Calculated properties

Compound & System & Method & Remark & ε(0/-1) − E_VBM, 4H-SiC [eV] & (0/-1) level below EC of 4H-SiC [eV] & (0/-1) charge transition level above the VBM of amorphous SiO2 [eV] & Depth of the (0/-1) defect level below the conduction band edge of amorphous SiO2 [eV] \\
\hline
•C≡Si3 defect near the interface of SiO2 on polar-face 4H-SiC in model 2 & 4H-SiC(000-1) C-face/SiO2, interface no. 2, 1.0 Å on the semiconductor side & HSE06 hybrid DFT & one site in one model; this method failed its lab check & 1.58 & 1.55 & 4.31 & 3.16 \\